crystal; system; method; remark; result
reaction Ir(EtCp)(cod)* + H* → Ir(cod)* + EtCpH* on Ir(100); EtCpH: 1-ethylcyclopentadiene, cod: 1,5-cyclooctadiene; r2SCAN+rVV10//rev-vdW-DF2; this method puts whole depositions too far uphill; reaction energy relative to isolated adsorbed species, without coadsorbate interactions -3.42 eV
reaction Mo(NH3)Cp2* → Mo(NH3)(Cp)* + (Cp)* on Mo/N-terminated β-Mo2N(001); -; r2SCAN+rVV10//rev-vdW-DF2; "this method puts whole depositions too far uphill; an adsorbate's ring lies on the surface, and has nearly left its metal"; reaction energy relative to isolated adsorbed species, without coadsorbate interactions 0.12 eV
surface step SiH4* → SiH3* + H* on the Si-terminated (011) facet of MnP-structured RhSi (axis convention b < a < c) at 12.6 Si/nm² precoverage; 1.58 nm² cell; optB88-vdW//rev-vdW-DF2; "not checked against measurements; the search may have missed a lower arrangement of the layer"; reaction energy relative to isolated adsorbed species, without coadsorbate interactions -0.71 eV
CH3CHCH2* → CH3CHCH* + H* on Rh(100); -; optB88-vdW//rev-vdW-DF2; not checked against measurements; reaction energy relative to isolated adsorbed species, without coadsorbate interactions -0.05 eV
surface reaction CH3NCH_ads → CH3N_ads + CH_ads on NiAl(100), Al termination; -; RPBE//rev-vdW-DF2; not checked against measurements; reaction energy relative to isolated adsorbed species, without coadsorbate interactions -0.12 eV
the reaction ZrF* → Zr* + F* on Al-terminated D023-ZrAl3(110); -; RPBE//rev-vdW-DF2; this method puts whole depositions too far uphill; reaction energy relative to isolated adsorbed species, without coadsorbate interactions 0.84 eV
α-cristobalite SiO2(101) surface with 4.9 single silanol groups/nm²; "reaction O-AlMe2* + Me2NNH2 → O-AlMe(NHNMe2)* + CH4 (co-reactant's ligand exchange; following O-H* + AlMe3 → O-AlMe2* + CH4; the grafted Al is bonded to one O and one OH of the surface), 1.63 nm² cell"; rev-vdW-DF2//r2SCAN+rVV10; not checked against measurements; "ΔE from infinitely separated reactants to infinitely separated products for the best of the sites tested -1.47 eV; reaction energy ΔEr before product desorption, referenced to the separated reactants -0.98 eV"
RuAl(110) with 4.0 F per nm² on its terrace; etch step *RuF4 + *F → RuF5(g) (the Ru is an adatom, and takes F from the terrace), 1.00 nm² cell; r2SCAN+rVV10; "not checked against measurements; r2SCAN+rVV10's magnetism here may be an artefact; the open-shell product is less sure"; "reaction energy to the separated products 7.16 eV; product desorption energy from the most stable adsorption geometry found 5.53 eV"
loss of one Cl atom from adsorbed SiCl3F to the Co/Si-terminated CoSi2(110) surface, leaving SiCl2F* and Cl*; -; optB88-vdW//rev-vdW-DF2; not checked against measurements; reaction energy relative to isolated adsorbed species, without coadsorbate interactions -0.80 eV
dissociation of adsorbed SiCl2 into adsorbed SiCl and Cl on the C-covered, Si-terminated Mo3Si(110) surface (8.9 C nm⁻²); 1.35 nm² cell; optB88-vdW//rev-vdW-DF2; "not checked against measurements; the surface itself rearranges; an adsorbed state may be short-lived; the layer rearranges into a higher form than its reference, and a lower one may exist; may include a further rebuilding of the surface"; reaction energy relative to isolated adsorbed species, without coadsorbate interactions -0.08 eV
H-terminated Si0.5Ge0.5(100)-(2×1) with one H per dimer atom; etch step F2(g) → F (on a further Si) + F (on the site's own Si), with the surface's Ge-Si (the named bond) parted, and Ge-H formed (the first reaction of F2 near the Si-Ge back bond of (*Ge)2(*GeH)SiH), near the site: one Ge that starts bonded to Si at 2.39, Si at 2.40, Si at 2.44 and Ge at 2.45 Å, 1.22 nm² cell; RPBE//r2SCAN+rVV10; "not checked against measurements; one random arrangement of the alloy"; ΔE (separated reactants → product) -5.16 eV
surface step CH2C(C)CH* → CH2CC* + CH* on aluminum/copper-terminated θ-CuAl2(101); -; RPBE//rev-vdW-DF2; not checked against measurements; reaction energy relative to isolated adsorbed species, without coadsorbate interactions 0.74 eV